Calculated properties

[GGA-PBEsol] In₂GeTe₆ (C2/c, monoclinic): electron effective mass = 0.32 m_e